Calculated properties

According to PBEsol, B₂AsSb [P-4m2, tetragonal] (under biaxial strain of -2.25% in the (001) plane) has an energy difference ΔE with respect to the unstrained lattice of 13.36 meV atom⁻¹ and an average in-plane stress (tensile positive) of -6.208 GPa. According to CHGNet 0.3.0 (machine-learned potential), tetragonal cesium superoxide (under biaxial strain of +3% in the (110) plane) has an energy difference ΔE with respect to the unstrained lattice of 4.401 meV atom⁻¹ and an average in-plane stress (tensile positive) of 0.756 GPa. According to PET-OMat-S (machine-learned potential), alpha-B [R-3m] (-3% biaxial strain in the (0001) plane, other dimensions held) has an energy difference ΔE with respect to the unstrained lattice of 23.62 meV atom⁻¹ and an average in-plane stress (tensile positive) of -18.67 GPa. At the PET-MAD-S 1.6 (machine-learned potential) level, InAl₂N₃ [P3m1, trigonal] (under biaxial strain of -3% in the (0001) plane) shows an energy difference ΔE with respect to the unstrained lattice of 28.03 meV atom⁻¹ and an average in-plane stress (tensile positive) of -12.98 GPa. At the PET-OMat-S (machine-learned potential) level, InAlP2 [P-4m2] (-1.2% uniaxial strain along [100]) shows an energy difference ΔE with respect to the unstrained lattice of 1.076 meV atom⁻¹ and a uniaxial stress (tension positive) of -1.235 GPa. At the PET-MAD-S 1.6 (machine-learned potential) level, magnesium germanium nitride [R3m, rhombohedral] (under biaxial strain of +0.75% in the (0001) plane) shows an energy difference ΔE with respect to the unstrained lattice of 1.523 meV atom⁻¹ and an average in-plane stress (tensile positive) of 2.590 GPa. According to PBE+D4, Al [Fm-3m] (-0.75% biaxial strain in the (001) plane) (remark: doubtful: the k-mesh, or the interpolation on it, may be too coarse) has an energy difference ΔE with respect to the unstrained lattice of 1.424 meV atom⁻¹ and an average in-plane stress (tensile positive) of -1.777 GPa. According to RPBE+D3, zincblende zinc sulfide (strained +2.25% in shear between [001] and [110]) has an energy difference ΔE with respect to the unstrained lattice of 1.367 meV atom⁻¹ and a τ of 1.019 GPa.